Calculated properties

HSE06 gives Zr3As2 (Pnma, No. 62) (crystal structure from r²SCAN, cell edges b, c, a in order of increasing length) an areal ballistic conductance for transport normal to the (001) plane of 0.243 ×10¹⁵ S/m², an areal ballistic conductance for transport normal to the (100) plane of 0.227 ×10¹⁵ S/m², an areal ballistic conductance for transport normal to the (010) plane of 0.205 ×10¹⁵ S/m², an areal ballistic conductance for transport normal to the (110) plane of 0.209 ×10¹⁵ S/m², an areal ballistic conductance for transport normal to the (101) plane of 0.247 ×10¹⁵ S/m² and an areal ballistic conductance for transport normal to the (011) plane of 0.214 ×10¹⁵ S/m².

r2SCAN+rVV10 predicts that a (110) slab in vacuum with 10 cation layers cleaved from bulk rock-salt MgO (space group Fm-3m) (2 by 2 cell, each surface having taken up 2 HF for every 50 Å²) (remark: the same calculation in HSE06 missed its lab check; sensitive to the arrangement of H; the k-mesh can miss a band edge) has an IE from the bulk valence band edge (two-face mean) of 7.10 eV.